Calculated properties

compound; space group; system; method; remark; result
Al5 Co2 Rh1 Ru2; P1; -; hybrid DFT (HSE06); -; mean density of states in a window of roughly ±0.4 eV centred on E_F 0.207 states/eV per atom
strontium metasilicate; Pm-3m; Sc substitutional on Sr (Sc_Sr), 1 in 8; DFT-PBEsol; doubtful; "net μ_spin per cell 0.481 Bohr magnetons; largest local spin magnetic moment μ_spin 0.348 Bohr magnetons"
Au5 Cu1; P-62m; -; WC; -; mean density of states in a window of roughly ±0.2 eV centred on E_F 0.310 states/eV per atom
tantalum diboride(100); I4_1/amd; 4.8 Å film; PET-MAD-S 1.6 (machine-learned potential); -; surface energy 2.8 J/m2
ordered PbS0.125Te0.875; P-1; In substitutional on Pb (In_Pb) (site 2 of 4), 1 in 16; r²SCAN+rVV10; -; computed energy gap between occupied and unoccupied states 0.000 eV
Sb2 Se1 Te2; P2_1/m; neutral Sb vacancy (V_Sb) (next to 1 Se and 5 Te), 40-atom cell, from the pure elements; PET-OMat-S+D3(BJ) (machine-learned potential); -; formation enthalpy 1.2 eV
Mo1 Nb1 Ta1 W1; F-43m; -; DFT-PBEsol; -; heat of formation -0.1 eV per atom
Cd2 Pr1; -; (10-10) slab, about 9 Å thick; MGGAC; -; computed electronic band gap 0.0 eV
BeZnTe2; Pna21; (010) surface, 8.2 Å film; HLE17; -; E_vac − E_VBM 6.8 eV
Al1 Au1 C2 V4; P-6m2; -; hybrid DFT (HSE06); -; mean density of states in a window of roughly ±0.4 eV centred on E_F 0.405 states/eV per atom
Fe1 Ga1 V1; -; (110) slab, about 10 Å thick; DFT-PBEsol; -; mean density of states in a window of roughly ±0.2 eV centred on E_F 0.930 states/eV per atom
La2 Pt1 Si2; C2/m; neutral H interstitial (H_i), 30-atom cell, from the pure elements; BEEF-vdW; doubtful: it includes the strain energy of another functional's geometry; formation enthalpy -0.5 eV
Ba1 Cs1 F1 Te1; P4/nmm; -; DFT (LDA); -; cell volume per atom 31 Å³/atom
Pd3 Zr1; I4/mmm; neutral Pd antisite on the Zr site (Pd_Zr), 32-atom cell; DFT (r2SCAN); -; mean density of states in a window of roughly ±0.4 eV centred on E_F 0.473 states/eV per atom
Ir4 Sn3 Sr2 Zn1; P-4m2; neutral Ir antisite on the Sn site (Ir_Sn) (4-fold site), 30-atom cell, from the pure elements; DFT (r2SCAN); -; formation enthalpy 1.4 eV
Ni3 Sn2; R-3m; -; DFT (LDA); -; mean density of states in a window of roughly ±0.2 eV centred on E_F 0.590 states/eV per atom
ThAu2In; Fm-3m; (110) surface, 7.5 Å film; DFT (r2SCAN); doubtful; mean density of states in a window of roughly ±0.2 eV centred on E_F 0.636 states/eV per atom
C1 Ge9 Si2; P3m1; neutral Ge vacancy (V_Ge) (site 7 of 9), 48-atom cell; HISS; -; mean density of states in a window of roughly ±0.4 eV centred on E_F 0.068 states/eV per atom
Ba4 Bi5 Pb1 Sn1; Pm; -; HISS; -; computed electronic band gap 0.0 eV
Cr1 Ga1 Mg14; P-6m2; neutral Mg vacancy (V_Mg) (next to 12 Mg), 32-atom cell; DFT-PBEsol; -; "average outward movement of the atoms coordinating the defect site -0.033 Å; maximum host-atom displacement 0.074 Å"
Fe4 P4 Ti3; Immm; Mn substitutional on Ti (Mn_Ti) (6-fold site), 1 in 9; DFT-PBEsol; -; ΔE_sub 2.5 eV
B-gadolinium(III) oxide; -; Sc substitutional on Gd (Sc_Gd) (site 1 of 3), 1 in 12; DFT (r2SCAN); -; "net μ_spin per cell 77 Bohr magnetons; largest local spin magnetic moment μ_spin 6.753 Bohr magnetons"
Pd6Al5; Immm; -; DFT (LDA); -; computed electronic band gap 0.0 eV
Ir1 K1 S2; R-3m; neutral K vacancy (V_K), 28-atom cell, from the pure elements; hybrid DFT (HSE06); doubtful: it includes the strain energy of another functional's geometry; formation enthalpy 2.2 eV